{"formula": "TaAs", "sg": "I4₁md, no. 109", "case": "unsupported 4.1-nm-thick nanosheet with (001) faces, made, 28 atomic layers, unlike faces with the top one Ta-terminated", "xc": "r2SCAN", "remark": "the relaxation wasn't fully converged; magnetic here, unlike the bulk, perhaps spuriously; its moments are unsure", "maximum atomic magnetic moment [Bohr magnetons]": 0.80, "minimum local magnetic moment (negative if antiparallel to the largest) [Bohr magnetons]": -0.03, "net magnetic moment per 28-atom cell (sum of atomic moments) [Bohr magnetons]": 0.83}
{"formula": "TaP", "sg": "I4₁md, no. 109", "case": "isolated [110] nanowire with a diameter of 1.57 nm, made, 58 atoms per repeat, as Ta29P29", "xc": "PBEsol on rescaled r²SCAN geometries", "remark": "partly reconstructed from the ideal cut", "maximum atomic magnetic moment [Bohr magnetons]": 0.32, "minimum local magnetic moment (negative if antiparallel to the largest) [Bohr magnetons]": -0.01, "net magnetic moment per 58-atom cell (sum of atomic moments) [Bohr magnetons]": 0.95}
{"formula": "Mo", "sg": "Im3̄m, no. 229", "case": "(100) cleavage through a layer of interstitial C, 2.52 C per nm² or 1 per 4 primitive cells of the plane, neutral cell, cut between atomic planes 1.58 Å apart", "xc": "r2SCAN", "remark": "r2SCAN probably overstates the clean faces' magnetism", "maximum local magnetic moment at a rigid opening of 2.2 Å [Bohr magnetons]": 0.71, "max. atomic magnetic moment (rigid cleavage, fully separated) [Bohr magnetons]": 0.73}
{"formula": "ScAl", "sg": "Pm3̄m, no. 221", "case": "isolated [111] nanowire with a diameter of 1.26 nm, made, 38 atoms per repeat, as Al19Sc19", "xc": "RPBE on rescaled r²SCAN geometries", "remark": "partly reconstructed from the ideal cut; functionals differ widely on its moments", "maximum atomic magnetic moment [Bohr magnetons]": 0.11, "minimum local magnetic moment (negative if antiparallel to the largest) [Bohr magnetons]": -0.05, "net magnetic moment per 38-atom cell (sum of atomic moments) [Bohr magnetons]": 1.57}
{"formula": "Rh", "sg": "Fm3̄m, no. 225", "case": "(111) cleavage with Pd replacing Rh atoms at the fracture plane, 4.0 Pd per nm² or 1 per 4 primitive cells of the plane, neutral cell, cut between atomic planes 2.19 Å apart", "xc": "r2SCAN", "remark": "r2SCAN probably overstates the clean faces' magnetism", "maximum local magnetic moment at a rigid opening of 1.4 Å [Bohr magnetons]": 0.56, "maximum local magnetic moment at a rigid opening of 2.2 Å [Bohr magnetons]": 0.66, "max. atomic magnetic moment (rigid cleavage, fully separated) [Bohr magnetons]": 0.65}
{"formula": "ZrSi2", "sg": "Cmcm", "case": "cleavage on the (100) plane, C49 structure, axes c < a < b, a cut that shares one atomic plane's atoms between the two sides, with 1 Zr and 1 Si per cell outermost on one side and 1 Zr and 3 Si per cell on the other", "xc": "r2SCAN", "remark": "r2SCAN probably overstates the clean faces' magnetism; this cut was chosen for its relaxed work, and a flat one may break fewer bonds", "maximum local magnetic moment at a rigid opening of 2.6 Å [Bohr magnetons]": 0.18, "maximum local magnetic moment at a rigid opening of 3.6 Å [Bohr magnetons]": 0.20, "max. atomic magnetic moment (rigid cleavage, fully separated) [Bohr magnetons]": 0.22}
{"formula": "Co", "sg": "P6₃/mmc, no. 194", "case": "unsupported 1.84-nm-thick nanosheet with (112̄0) faces, made, 15 atomic layers", "xc": "r²SCAN on rescaled PBEsol geometries", "remark": "a lower magnetic state may have been missed", "maximum atomic magnetic moment [Bohr magnetons]": 2.03, "minimum local magnetic moment (negative if antiparallel to the largest) [Bohr magnetons]": 1.79, "net magnetic moment per 30-atom cell (sum of atomic moments) [Bohr magnetons]": 54.96}
{"formula": "BN", "sg": "F4̄3m, no. 216", "case": "brittle cleavage parallel to the (111) crystallographic plane, cut between atomic planes 1.56 Å apart, with B outermost on one side and N on the other", "xc": "r2SCAN", "maximum local magnetic moment at a rigid opening of 1.4 Å [Bohr magnetons]": 0.38, "maximum local magnetic moment at a rigid opening of 1.9 Å [Bohr magnetons]": 0.46, "maximum local magnetic moment at a rigid opening of 2.6 Å [Bohr magnetons]": 0.48, "maximum local magnetic moment at a rigid opening of 3.6 Å [Bohr magnetons]": 0.50}